Compound & Symmetry & System & Theory & Result \\
\hline
HfNb2WC4 & R3m & - & PET-OMAD-S (machine-learned potential) & average volume per atom 11.1 Å³ per atom \\
Co₂Pt₂Ni₃ & #166 & [11̄00] axis strained uniaxially by -1.2% & PBEsol & DOS near E_F (about ±0.2 eV) 1.268 states/eV per atom; electron spin polarization in an energy window around E_F -72.66 %; maximum local spin moment 1.812 μB; E(ε) − E(0) 1.821 meV atom⁻¹; tension-positive uniaxial stress -4.169 GPa \\
Hg₂Li₂SrP₂ & #166 & - & LDA & heat of formation -0.47 eV atom⁻¹ \\
CaAgAl₄Ge₂ & #166 & - & r2SCAN & heat of formation -0.30 eV atom⁻¹ \\